Calculated properties

According to PBEsol+D3(BJ), a Ga₂BN₂P(100) slab (space group Imm2, orthorhombic) (6.4 Å slab) (remark: doubtful: it includes the strain energy of another functional's geometry) has an E_surf of 1.73 J m-2.

According to GAM, Sn₂AgNi₃Sb (space group Cm, monoclinic) (remark: doubtful: it includes the strain energy of another functional's geometry) has a formation energy of -0.03 eV/atom.

At the HSE06 level, neutral Brᵢ in PdPtBa₄Br₂ (space group P2/m, monoclinic) (relative to the pure elements, supercell of 32 atoms) (remark: doubtful: it includes the strain energy of another functional's geometry) shows a defect formation energy of -2.20 eV.

At the SevenNet-l3i5 (machine-learned potential) level, AlPtTcTi (space group F4̄3m, cubic) shows a formation energy of -0.83 eV/atom.

According to r2SCAN, Nb₂Ta₂As₇P (space group P1, triclinic) has a density ρ of 8.557 g cm⁻³, an avg. NN distance rNN of 2.571 Å, an a of 4.957 Å, a lattice parameter b of 6.817 Å, a c of 7.003 Å and an average nearest-neighbor distance around As (CN = 6) of 2.730 Å.

At the vdW-DF3-opt1 level, Pd₃RhCa₂Ge₄ (space group P4̄m2, tetragonal) shows a D(E) averaged from about 0.4 eV below to about 0.4 eV above EF of 0.450 states/eV per atom, a G_VRH of 35.67 GPa, a Young's modulus (Voigt–Reuss–Hill average) of 96.54 GPa, an elastic modulus C11 of 143.0 GPa, an elastic modulus C12 of 74.33 GPa and an elastic modulus C13 of 101.7 GPa.

At the HLE17 level, ZrIn₂Se₃ (space group P2₁/m, monoclinic) shows a calculated lowest direct bandgap of 0.186 eV.

At the HSE06 level, InHgCsCl₆ (space group P312, trigonal) shows a calculated bandgap of 4.16 eV.

At the PBEsol level, neutral Cuᵢ in SnMnNa₂Se₄ (space group P4̄, tetragonal) (relative to the pure elements, supercell of 32 atoms) shows a defect formation energy of 0.74 eV.

At the BEEF-vdW level, NbTiGe (space group P6̄2m, hexagonal) shows a calculated bandgap of 0.00 eV.

According to WC, the (110) surface of PtGe2 (space group Pnnm) (16.9 Å film) has a work function φ of 4.33 eV.

At the PBEsol level, Pt₅Mn (space group C2/m, monoclinic) shows an a of 4.765 Å, a lattice parameter b of 8.288 Å and a c of 4.747 Å.